Crystal & Symmetry & Case & Method & E$_{vac}$ − E$_{VBM}$ [eV] \\
\hline
GST225 & No. 8 & (010) slab, 12.2 Å thick film & DFT (PBE) & 4.6 \\